## the reaction MoO(OH)I2* + H* → MoOI2* + H2O* on Mo(110)
harmonic transition-state theory on r²SCAN+rVV10//rev-vdW-DF2 results
remark: the same calculation in rev-vdW-DF2 missed its lab check on barriers; only an estimate, as no saddle converged; further bonds break past the saddle
log10 of the forward rate constant in s⁻¹ (200 °C, per site at unit coverages): -3.8
log10 of the forward rate constant in s⁻¹ (300 °C, per site at unit coverages): -0.8
log10 of the forward rate constant in s⁻¹ (400 °C, per site at unit coverages): 1.3
log10 of the backward rate constant in s⁻¹ (300 °C, per site at unit coverages): 10.2

## SiH2Br* → SiH2* + Br* on the Si/Ti-terminated C54-TiSi2(131) surface (lattice parameters a < b < c)
harmonic transition-state theory on RPBE//rev-vdW-DF2 results
log10 of the forward rate constant in s⁻¹ (200 °C): 12.3
log10 of the forward rate constant in s⁻¹ (300 °C): 12.4
log10 of the forward rate constant in s⁻¹ (400 °C): 12.4
log10 of the backward rate constant in s⁻¹ (300 °C, per site at unit coverages): 4.0

## elementary step CH3OH* + * → CH3O* + H* on Ir(211)
harmonic transition-state theory on rev-vdW-DF2 results
remark: this method missed its lab check on barriers
log10 of the forward rate constant in s⁻¹ (200 °C): 8.5
log10 of the forward rate constant in s⁻¹ (300 °C): 9.2
log10 of the forward rate constant in s⁻¹ (400 °C): 9.7
log10 of the backward rate constant in s⁻¹ (300 °C, per site at unit coverages): 2.1
log10 of the reaction probability per collision from the gas (300 °C): -0.1

## reaction Ru(C2H5)Cp(CO)2* + O* → Ru(C2H5)Cp(CO)* + CO2* on Ru(10-15)
harmonic transition-state theory on RPBE//rev-vdW-DF2 results
remark: a lower path, on which other bonds change too, may exist; a much lower path may exist
log10 of the forward rate constant in s⁻¹ (200 °C, per site at unit coverages): -9.7
log10 of the forward rate constant in s⁻¹ (300 °C, per site at unit coverages): -5.6
log10 of the forward rate constant in s⁻¹ (400 °C, per site at unit coverages): -2.8
log10 of the backward rate constant in s⁻¹ (300 °C, per site at unit coverages): -12.2

## SiF* → F* + Si* on Rh(111)
harmonic transition-state theory on optB88-vdW//rev-vdW-DF2 results
remark: the same calculation in rev-vdW-DF2 missed its lab check on barriers
log10 of the forward rate constant in s⁻¹ (200 °C): -7.0
log10 of the forward rate constant in s⁻¹ (300 °C): -3.5
log10 of the forward rate constant in s⁻¹ (400 °C): -1.1
log10 of the backward rate constant in s⁻¹ (300 °C, per site at unit coverages): 11.5

## elementary step AlH3F* + * → AlH3* + F* on W(110)
harmonic transition-state theory on r²SCAN+rVV10//rev-vdW-DF2 results
remark: the same calculation in rev-vdW-DF2 missed its lab check on barriers
log10 of the forward rate constant in s⁻¹ (200 °C): 0.7
log10 of the forward rate constant in s⁻¹ (300 °C): 2.8
log10 of the forward rate constant in s⁻¹ (400 °C): 4.3
log10 of the backward rate constant in s⁻¹ (300 °C, per site at unit coverages): 11.0

## transfer of one hydrogen atom from C2H2* to the surface, leaving CHC*, on Ni/Si-terminated NiSi(111) with Si preadsorbed at an areal density of 13.0 nm⁻², slab area 1.16 × 10⁻¹⁴ cm² per cell
harmonic transition-state theory on optB88-vdW//rev-vdW-DF2 results
remark: the same calculation in rev-vdW-DF2 missed its lab check on clean surfaces' barriers
log10 of the forward rate constant in s⁻¹ (200 °C): -2.9
log10 of the forward rate constant in s⁻¹ (300 °C): 0.0
log10 of the forward rate constant in s⁻¹ (400 °C): 2.0
log10 of the backward rate constant in s⁻¹ (300 °C, per site at unit coverages): 3.2
log10 of the reaction probability per collision from the gas (300 °C): 0.0

## reaction Al(acac)(CH3)* → Al(acac)* + CH3* on Al/Ir-terminated IrAl(110), acac: acetylacetonate
harmonic transition-state theory on RPBE//rev-vdW-DF2 results
log10 of the forward rate constant in s⁻¹ (200 °C): 13.0
log10 of the forward rate constant in s⁻¹ (300 °C): 13.1
log10 of the forward rate constant in s⁻¹ (400 °C): 13.1
log10 of the backward rate constant in s⁻¹ (300 °C, per site at unit coverages): 3.7

## the reaction cyclo[CH(SiH)CHCHCHCH]* → (Cp)* + SiH* on Si-terminated CoSi2(111)
harmonic transition-state theory on RPBE//rev-vdW-DF2 results
remark: the barrier may be too low, as DFT didn't follow the whole path
log10 of the forward rate constant in s⁻¹ (200 °C): -0.7
log10 of the forward rate constant in s⁻¹ (300 °C): 1.4
log10 of the forward rate constant in s⁻¹ (400 °C): 3.0
log10 of the backward rate constant in s⁻¹ (300 °C, per site at unit coverages): 2.6

## the reaction IrCl(CO)* → Ir(CO)* + Cl* on Si-terminated IrSi(011) (axes b < a < c)
harmonic transition-state theory on RPBE//rev-vdW-DF2 results
log10 of the forward rate constant in s⁻¹ (200 °C): 8.5
log10 of the forward rate constant in s⁻¹ (300 °C): 9.2
log10 of the forward rate constant in s⁻¹ (400 °C): 9.7
log10 of the backward rate constant in s⁻¹ (300 °C, per site at unit coverages): 4.9

## surface reaction Mo(NH2)Cl(ads) → Mo(HCl)(NH)(ads) on Mo/N-terminated β-Mo2N(001)
harmonic transition-state theory on rev-vdW-DF2 results
remark: this method missed its lab check on barriers; the program warned about an electronic state
log10 of the forward rate constant in s⁻¹ (200 °C): -13.1
log10 of the forward rate constant in s⁻¹ (300 °C): -8.3
log10 of the forward rate constant in s⁻¹ (400 °C): -4.9

## dissociation of adsorbed AlClF into AlF* and Cl* on Al-terminated Al3Ti(110)
harmonic transition-state theory on rev-vdW-DF2 results
remark: this method missed its lab check on barriers
log10 of the forward rate constant in s⁻¹ (200 °C): 8.3
log10 of the forward rate constant in s⁻¹ (300 °C): 9.1
log10 of the forward rate constant in s⁻¹ (400 °C): 9.7
log10 of the backward rate constant in s⁻¹ (300 °C, per site at unit coverages): 12.3

## surface reaction Al(CH3)I* → Al(CH3)* + I* on the Al-terminated γ-TiAl(110) surface
harmonic transition-state theory on r²SCAN+rVV10//rev-vdW-DF2 results
remark: the same calculation in rev-vdW-DF2 missed its lab check on barriers; the slab's lower magnetic state isn't used
log10 of the forward rate constant in s⁻¹ (200 °C): 12.0
log10 of the forward rate constant in s⁻¹ (300 °C): 12.1
log10 of the forward rate constant in s⁻¹ (400 °C): 12.1
log10 of the backward rate constant in s⁻¹ (300 °C, per site at unit coverages): 11.4

## the reaction CHC* → C2* + H* on Si-terminated NbSi2(10-12)
harmonic transition-state theory on optB88-vdW//rev-vdW-DF2 results
remark: the same calculation in rev-vdW-DF2 missed its lab check on barriers
log10 of the forward rate constant in s⁻¹ (200 °C): -2.8
log10 of the forward rate constant in s⁻¹ (300 °C): 0.0
log10 of the forward rate constant in s⁻¹ (400 °C): 2.0
log10 of the backward rate constant in s⁻¹ (300 °C, per site at unit coverages): 5.0

## formation of MoO* and H2O* from MoO(OH)* and H* on Si-terminated MoSi2(10-11) (hexagonal phase)
harmonic transition-state theory on RPBE//rev-vdW-DF2 results
remark: the barrier may be far too high, as the path may not begin at the reactant's lowest pose; only an estimate, as no saddle converged
log10 of the forward rate constant in s⁻¹ (200 °C, per site at unit coverages): -0.6
log10 of the forward rate constant in s⁻¹ (300 °C, per site at unit coverages): 2.4
log10 of the forward rate constant in s⁻¹ (400 °C, per site at unit coverages): 4.2
log10 of the backward rate constant in s⁻¹ (300 °C, per site at unit coverages): 13.1

## dissociation of adsorbed (CH3)3CN into CH3C(CH2)(CH3)N* and H* on Al-terminated Al3Ta(110)
harmonic transition-state theory on rev-vdW-DF2 results
remark: this method missed its lab check on barriers
log10 of the forward rate constant in s⁻¹ (200 °C): -5.8
log10 of the forward rate constant in s⁻¹ (300 °C): -2.6
log10 of the forward rate constant in s⁻¹ (400 °C): -0.4
log10 of the backward rate constant in s⁻¹ (300 °C, per site at unit coverages): 4.5

## splitting of adsorbed CHNH2 into adsorbed CHNH and one hydrogen adatom on the nitrogen-terminated (10-11) plane of epsilon-phase TaN
harmonic transition-state theory on optB88-vdW//rev-vdW-DF2 results
remark: the same calculation in rev-vdW-DF2 missed its lab check on barriers
log10 of the forward rate constant in s⁻¹ (200 °C): 5.7
log10 of the forward rate constant in s⁻¹ (300 °C): 6.9
log10 of the forward rate constant in s⁻¹ (400 °C): 7.8
log10 of the backward rate constant in s⁻¹ (300 °C, per site at unit coverages): -5.6

## SiH3Br(a) → SiH3(a) + Br(a) on the Si-terminated (112) face of the tetragonal polymorph of WSi2
harmonic transition-state theory on r²SCAN+rVV10//rev-vdW-DF2 results
remark: the same calculation in rev-vdW-DF2 missed its lab check on barriers
log10 of the forward rate constant in s⁻¹ (200 °C): 9.2
log10 of the forward rate constant in s⁻¹ (300 °C): 9.7
log10 of the forward rate constant in s⁻¹ (400 °C): 10.0
log10 of the backward rate constant in s⁻¹ (300 °C, per site at unit coverages): -3.1
log10 of the reaction probability per collision from the gas (300 °C): -2.3

## reaction NH3* + O* → NH2* + OH* on the N/Ti-terminated TiN(100) surface
harmonic transition-state theory on r²SCAN+rVV10//rev-vdW-DF2 results
remark: the same calculation in rev-vdW-DF2 missed its lab check on barriers; a lower minimum lies just before the saddle; no saddle was found on the path
log10 of the forward rate constant in s⁻¹ (200 °C, per site at unit coverages): 12.7
log10 of the forward rate constant in s⁻¹ (300 °C, per site at unit coverages): 12.9
log10 of the forward rate constant in s⁻¹ (400 °C, per site at unit coverages): 13.0

## SiH2Cl2* dissociation to SiHCl2* + H* over Si-terminated TiSi(210) (lattice constants b < c < a)
harmonic transition-state theory on r²SCAN+rVV10//rev-vdW-DF2 results
remark: the same calculation in rev-vdW-DF2 missed its lab check on barriers; it probably has a faster way to split
log10 of the forward rate constant in s⁻¹ (200 °C): 13.0
log10 of the forward rate constant in s⁻¹ (300 °C): 13.0
log10 of the forward rate constant in s⁻¹ (400 °C): 13.0
log10 of the backward rate constant in s⁻¹ (300 °C, per site at unit coverages): 11.4
log10 of the reaction probability per collision from the gas (300 °C): 0.0

## elementary step CH3NH2* → CH3* + NH2* on Si-terminated PtSi(011) (b < a < c setting)
harmonic transition-state theory on rev-vdW-DF2 results
remark: this method missed its lab check on barriers
log10 of the forward rate constant in s⁻¹ (200 °C): -3.5
log10 of the forward rate constant in s⁻¹ (300 °C): -0.5
log10 of the forward rate constant in s⁻¹ (400 °C): 1.6
log10 of the backward rate constant in s⁻¹ (300 °C, per site at unit coverages): -13.6
log10 of the reaction probability per collision from the gas (300 °C): -4.9

## reaction Cu(CH3CH(CH2)CH3)* + H* → Cu* + CH3CH(CH3)CH3* on Al-terminated θ-CuAl2(001)
harmonic transition-state theory on RPBE//rev-vdW-DF2 results
remark: a lower minimum lies just before the saddle
log10 of the forward rate constant in s⁻¹ (200 °C, per site at unit coverages): 4.8
log10 of the forward rate constant in s⁻¹ (300 °C, per site at unit coverages): 6.2
log10 of the forward rate constant in s⁻¹ (400 °C, per site at unit coverages): 7.1

## the reaction CH3N(C)CH2* → CH3N(C)CH* + H* on Ni(111)
harmonic transition-state theory on rev-vdW-DF2 results
remark: this method missed its lab check on barriers
log10 of the forward rate constant in s⁻¹ (200 °C): 7.4
log10 of the forward rate constant in s⁻¹ (300 °C): 8.5
log10 of the forward rate constant in s⁻¹ (400 °C): 9.3
log10 of the backward rate constant in s⁻¹ (300 °C, per site at unit coverages): 7.8

## dissociation of adsorbed Al(N(CH3)2)Cl2 into adsorbed Al(N(CH3)2)Cl and Cl on Al/Ni-terminated NiAl(110)
harmonic transition-state theory on optB88-vdW//rev-vdW-DF2 results
remark: the same calculation in rev-vdW-DF2 missed its lab check on barriers
log10 of the forward rate constant in s⁻¹ (200 °C): 8.9
log10 of the forward rate constant in s⁻¹ (300 °C): 9.7
log10 of the forward rate constant in s⁻¹ (400 °C): 10.2
log10 of the backward rate constant in s⁻¹ (300 °C, per site at unit coverages): 12.6
log10 of the reaction probability per collision from the gas (300 °C): 0.0